{"formula": "GaP (gallium(III) phosphide)", "case": "H_{i}–O_{P} center, charge +2, Cs symmetry, local vibrational mode: the highest of 4, mainly a stretch of O-H", "xc": "r2SCAN", "anharmonic fundamental wavenumber (along this mode alone) [cm-1]": 3379, "anharmonic first-overtone wavenumber [cm-1]": 6541, "anharmonic fundamental wavenumber (with D in place of H) [cm-1]": 2501, "anharmonic H/D wavenumber ratio": 1.351, "anharmonic change of the wavenumber (from the harmonic one) [%]": -5.6}